## tetragonal Cd1 O2 Sn1 [P4mm, no. 99]
PBE+D3(BJ) results
harmonic mean of the directional hole effective masses: 0.749 m_e